* Al3B4N7 in R3m, rhombohedral, at 2.5 GPa: r2SCAN meta-GGA (remark: without LO-TO splitting) top zone-centre optical mode 1251 cm-1
* VLiTe2 in P6_3/mmc, hexagonal, +2% biaxial strain in the (0001) plane, other dimensions held: HSE06 hybrid DFT (remark: without LO-TO splitting) top zone-centre optical mode 326 cm-1
* rock-salt zirconium mononitride in Fm-3m, cubic: MACE-MPA-0 (machine-learned potential) (remark: without LO-TO splitting) top zone-centre optical mode 413 cm-1
* Ca2Ni3 in P-3m1, on the lattice of Sr2Ni3: HSE06 hybrid DFT (remark: without LO-TO splitting) top zone-centre optical mode 255 cm-1
* TiSn4S4Se6 in P3m1, trigonal, +2.25% biaxial strain in the (0001) plane, other dimensions held: r²SCAN+D3(BJ) (remark: without LO-TO splitting) top zone-centre optical mode 322 cm-1
* NiPdMg2 in P4/mmm, tetragonal: AM05 (remark: without LO-TO splitting) top zone-centre optical mode 331 cm-1
* WC-type niobium mononitride in P-6m2, hexagonal, at 5 GPa: r2SCAN meta-GGA (remark: without LO-TO splitting) top zone-centre optical mode 552 cm-1
* NiLa2P2 in I4/mmm, tetragonal, -1.5% biaxial strain in the (100) plane: r2SCAN meta-GGA (remark: without LO-TO splitting) top zone-centre optical mode 432 cm-1
* NaSbSe2 in R-3m, rhombohedral, -1.5% biaxial strain in the (11-20) plane: PET-OMat-S (machine-learned potential) (remark: without LO-TO splitting) top zone-centre optical mode 184 cm-1
* BaZnOS (barium zinc oxysulfide) in P6_3mc, hexagonal: r²SCAN+D3(BJ) (remark: without LO-TO splitting) top zone-centre optical mode 613 cm-1
* GaAgRbF6 in C2, monoclinic: PET-MAD-S 1.6 (machine-learned potential) (remark: without LO-TO splitting) top zone-centre optical mode 547 cm-1
* Zn4Sr in I4/mmm, tetragonal: SevenNet-l3i5 (machine-learned potential) (remark: without LO-TO splitting) top zone-centre optical mode 206 cm-1